According to r2SCAN meta-GGA, pyrochlore In$_{2}$Ge$_{2}$O$_{7}$ (+1.2% isotropic strain within the (001) plane) (remark: doubtful) has a hole mass (harmonic mean over directions) of 1.782 m_e. According to DFT (PBE), Sn$_{3}$Si$_{4}$Ge$_{7}$ (R3m, #160) (+0.8% isotropic strain within the (0001) plane) has a strain normal to the (0001) plane of -0.296 %. According to DFT (PBEsol), rutile TiO$_{2}$ has a calculated band gap of 1.9 eV. In experiments on it, the band gap is 3.0 eV (rutile). At the r2SCAN meta-GGA level, Cu3TaAs2I2 (Cmm2) (at 6 GPa) shows a calculated band gap of 0.3 eV. At the DFT (PBEsol) level, Ni$_{15}$Al$_{4}$ (P4/mmm, #123) shows a volume of 11 Å³ per atom. At the r2SCAN meta-GGA level, TaNb2N3 (Pmn21) (+1.6% biaxial strain in the (001) plane) shows a lattice constant a of 2.996 Å, a lattice constant b of 8.782 Å, a lattice constant c of 5.064 Å, a density of 10.19 g/cm³, a mean distance to the nearest neighbour of 2.231 Å and a shortest distance from Nb to its first shell of neighbours of 2.232 Å. At the HSE06@PBE level, a sheet of In2Ga2Se3Te (+3% biaxial strain in its plane) (remark: doubtful) shows an electron affinity of 4.2 eV. According to AM05, HfWN2 (P-3m1) (remark: doubtful) has a mean Fermi velocity of 3.944 10⁵ m/s.